At the PBEsol level, ordered In0.5Ga0.5P0.5As0.5 (No. 25) (under biaxial strain of -0.8% in the (001) plane) shows a volume of 24 Å³ per atom.